{"formula": "lead-doped R3m InGaZnO4 with a dopant concentration of 1.4×10²¹ cm⁻³ (11.1% of the zinc sites)", "case": "layered host with Ga and Zn in separate planes, neutral periodic dopants, undoped r2SCAN lattice kept, Wyckoff site symmetry m", "xc": "r2SCAN", "remark": "not checked against measurements; the cell's shape limits the site symmetry", "mean nearest-neighbor distance of Pb [Å]": 2.293, "shortest nearest-neighbor distance of Pb [Å]": 2.260, "longest nearest-neighbor distance of Pb [Å]": 2.316, "displacement of Pb from the lattice site [Å]": 0.15, "mean nearest-neighbor distance of the replaced atom in the undoped host [Å]": 1.987}